Calculated properties

At the HSE06 ΔSCF on r2SCAN+rVV10 geometries level, a surface Ga atom (bonded to 3 As, and to F of the adsorbate; 0.2 Å below the adsorbate-free surface's top heavy atom) beside reacted XeF2 (split into Xe (with no bond to the surface), F (on Ga) and F (on As)) on clean GaAs(110) (coverage 0.74 per nm²) (remark: its lab check passed, but had no case like this; other products may be lower) shows a core-level Ga 2p3/2 binding-energy shift (relative to the substrate's own line) of -0.01 eV.
According to r2SCAN ΔSCF on r2SCAN+rVV10 geometries, a surface Ga atom (bonded to 3 N, and to O of the adsorbate; 0.1 Å below the adsorbate-free surface's top heavy atom) beside reacted AlMe2(OiPr) (split into C4H10AlO (on Ga and N) and CH3 (on Ga)) on clean GaN(10-10) (coverage 1.01 per nm²) (remark: its lab check passed, but had no case like this; other products may be lower) has a core-level Ga 2p3/2 binding-energy shift (relative to the substrate's own line) of 0.31 eV, an initial-state part of the Ga 2p3/2 shift (relative to the substrate's own line) of 0.10 eV and a final-state (screening) part of the Ga 2p3/2 shift (relative to the substrate's own line) of 0.21 eV.
According to PBEsol ΔSCF on r2SCAN+rVV10 geometries, a surface Ga atom (bonded to 4 O, and to N of the adsorbate; 1.9 Å below the adsorbate-free surface's top heavy atom) beside the adsorbed product of the step O-Sn(NMe2)3* + H2O → O-Sn(NMe2)2(OH)* + HNMe2 (earlier: Sn(NMe2)4 binds at O-H and loses NMe2 as HNMe2) on hydroxylated (010) surface of β-Ga2O3 with OH densities of 5.8 nm⁻² (terminal) and 5.8 nm⁻² (bridging) (coverage 0.73 per nm²) (remark: its lab check passed, but had no case like this; the product may have lower forms) has a core-level Ga 2p3/2 binding-energy shift (relative to the substrate's own line) of 0.06 eV.